DFT results

At the DFT-r2SCAN level, Ge1 In1 Sb1 Te4 (I-4m2, No. 119) (P = 2 GPa) shows an atomic volume of 29.9 Å³/atom. According to HSE06@PBE, a 2D form of bismuth (Bi) has an E_vac − E_CBM of 3.38 eV. According to PBE+D3, Al2 Si2 Sr1 (P-3m1, No. 164) (P = 3 GPa) has a computed E_gap of 0.00 eV. According to PBE+D3(BJ), Al4 S2 Se1 Te1 (P3m1, No. 156) (ordering with P3m1 symmetry, 25% of pairs unlike) has a lattice parameter a of 3.725 Å, a c of 16.16 Å, a mass density of 3.237 g cm⁻³ and a mean distance to the closest neighbouring atom of 2.438 Å.